First-principles data

InBNP(010) in Cm, 4.5-Å-thick slab by PBEsol -> computed band gap E$_{g}$ 0.3 eV
FePdNi(100) in I4mm, 3.9-Å-thick slab by r²SCAN -> workfunction 4.3 eV
Hf$_{5}$Mn$_{4}$Ga(110) in P4/mmm, 8.9-Å-thick slab by PBEsol -> computed band gap E$_{g}$ 0.0 eV
CsCaSbCl6 in P312, Pb substituting for Sb, 25% Pb by r²SCAN -> computed largest eigenvalue gap in the neighborhood of the Fermi level 3.550 eV, computed E$_{gap}$ (HOMO-LUMO) 0.373 eV
RbKAg$_{2}$Te$_{2}$ in P$\bar{3}$m1 by PBEsol -> bulk modulus B 27 GPa
Cs$_{4}$PtO$_{4}$ in I4/m by PBEsol -> ΔH$_{f}$ -1.1 eV atom⁻¹
La$_{5}$NS$_{4}$ in R$\bar{3}$m by r²SCAN -> density of states within about 0.2 eV of the Fermi energy 0.476 states/eV per atom
FeGa in R$\bar{3}$m by SOGGA -> density of states within about 0.4 eV of the Fermi energy 0.726 states/eV per atom, spin polarization ratio near the Fermi energy -36.98 %, largest single-site spin moment (m$_{max}$) 2.299 μ_B
ordered Cd$_{0.75}$Zn$_{0.25}$S in P$\bar{4}$m2 by HSE12 -> computed largest eigenvalue gap in the neighborhood of the Fermi level 2.614 eV, computed E$_{gap}$ (HOMO-LUMO) 2.614 eV
ordered Si$_{0.5}$Ge$_{0.3}$Sn$_{0.2}$ in Imm2, neutral antisite Si on the Ge sublattice (site 3 of 3), 30-atom host supercell by r²SCAN -> mean outward relaxation of the nearest neighbours around the defect -0.037 Å, largest displacement of a host atom 0.039 Å
LiSr$_{2}$RuO$_{6}$ in I4/m by SevenNet-l3i5 (machine-learned potential) -> lowest zone-center optical phonon frequency (negative if imaginary) 39.88 1/cm
TiS2 in P-3m1, Cu substituting for Ti, 1 in 9 by r2SCAN+D3(BJ) -> substitution energy E$_{sub}$ 5.7 eV